Computed values

Calculations on an O vacancy near the interface of Al2O3 on As-terminated GaAs(001) (5.9 Å into the amorphous Al2O3 from interface 1, the upper As-terminated (001) face of GaAs against Al2O3, at a site bonded to 3 Al) with r2SCAN (remark: one site in one model; shallow levels aren't counted) yield a sole stable charge state within the GaAs band gap of 0.00 e.